Q: What does DFT (r2SCAN) give for a (11-22)-oriented surface of Pb3 Sc5 [P63/mcm, no. 193]?
A: The electron work function is 3.8 eV.